Computed values

Q: What does PBEsol (partly with r²SCAN force constants) + T-matrix and Boltzmann transport give for a Sc substitutional on Si in 4H-silicon carbide (4H polytype, quasicubic silicon site, -1 charge state, defect density 1 × 10²⁰ cm⁻³, without phonon-electron scattering) (remark: the same calculation in r2SCAN missed its lab check on dopants that give free carriers; the defect's scattering is probably a little low; from a small supercell, whose images affect the defect strongly)?
A: The defect contribution to the mean phonon scattering rate at 2 THz is 0.36 ns⁻¹, the defect contribution to the mean phonon scattering rate at 3 THz is 2.5 ns⁻¹, the defect contribution to the mean phonon scattering rate at 4 THz is 18 ns⁻¹, the defect contribution to the mean phonon scattering rate at 6 THz is 260 ns⁻¹, the defect contribution to the mean phonon scattering rate at 8 THz is 93 ns⁻¹ and the defect contribution to the mean phonon scattering rate at 12 THz is 59 ns⁻¹.